r2SCAN+rVV10 predicts that Pt2Zr2Te3Se5 [Pm, #6] ([010] axis strained by +1.6%, remaining dimensions unchanged) has a density of states N(E) averaged over approximately E_F ± 0.4 eV of 0.186 states/eV per atom, an elastic strain energy of 2.401 meV per atom and a tension-positive uniaxial stress of 1.909 GPa.
LDA gives MoWNbTa [F-43m, #216] a density of states N(E) averaged over approximately E_F ± 0.4 eV of 0.724 states/eV per atom.